CuNiF₄ (Cmmm, No. 65); r2SCAN+U; mean electron effective mass 2.20 m_e
(NH₄)₂MoF₆ (P-3m1, No. 164); r2SCAN+U+rVV10; mean electron effective mass 11.00 m_e
Tm₂Te₄SO₁₄ (P-1, No. 2); r²SCAN; mean electron effective mass 2.60 m_e
AsOF3 (P1); r2SCAN+rVV10; mean electron effective mass 0.73 m_e
CuMgInTe3 (Cm); r2SCAN+rVV10; mean electron effective mass 0.14 m_e
Y2ScInS6 (R3); r²SCAN; mean electron effective mass 0.97 m_e
Na4MnN3 (C2/c); r²SCAN; mean electron effective mass 9.70 m_e
K₃Hg₂Cl₇ (I4/mmm, No. 139); r2SCAN+rVV10; mean electron effective mass 0.46 m_e
BiNi2ScO6 (R3); r2SCAN+U; mean electron effective mass 0.58 m_e
Rb2HgBe2Br6 (P-1); r2SCAN+rVV10; mean electron effective mass 2.10 m_e
MgZnMnSiO6 (Cmce); r2SCAN+U; mean electron effective mass 2.40 m_e
Na₂LiTaS₄ (P-42m, No. 111); r2SCAN+rVV10; mean electron effective mass 2.10 m_e
SiO₂ (C2/c, No. 15); r²SCAN; mean electron effective mass 0.58 m_e; vs measured: SiO2 (amorphous): electron mass 0.5 m_e (film, tunnelling effective mass, thermally grown thin oxide, Fowler-Nordheim tunnelling)
CeAgBr6 (P-1); r2SCAN+rVV10; mean electron effective mass 1.20 m_e
BeSe (P4₂/mnm, No. 136); r²SCAN; mean electron effective mass 0.46 m_e
InAl₂Cl₈ (C2/m, No. 12); r2SCAN+rVV10; mean electron effective mass 19.00 m_e
In₂P₂S₆ (Pc, No. 7); r2SCAN+rVV10; mean electron effective mass 1.60 m_e
RbMg(NH)(NH2) (Pnma); r2SCAN+rVV10; mean electron effective mass 0.38 m_e
Ag₃Ga(PO₄)₂ (C2/m, No. 12); r²SCAN; mean electron effective mass 0.51 m_e
KNa(OH)2 (I4/mcm); r²SCAN; mean electron effective mass 0.48 m_e
Sr₄Sb₆O₁₉ (I23, No. 197); r²SCAN; mean electron effective mass 0.40 m_e
Cd(C₄H₃N₂Cl)₂(SCN)₂ (P-1, No. 2); r2SCAN+rVV10; mean electron effective mass 3.30 m_e
CeSc₂Br₆ (C2/m, No. 12); r2SCAN+rVV10; mean electron effective mass 1.80 m_e
Rb₂CuPS₄ (Fddd, No. 70); r2SCAN+rVV10; mean electron effective mass 1.80 m_e